an AlCl4 adsorbate on γ-phase TiAl(110) with Al termination was studied in RPBE//rev-vdW-DF2 (remark: the same calculation in rev-vdW-DF2 missed its lab check), where its formation energy referenced to solid Al and gas-phase HCl and H2 equals -4.78 eV.